- platinum tin sulfide (PtSnS) (P2₁3): GGA-PBEsol cell volume per atom 19.0 A^3/atom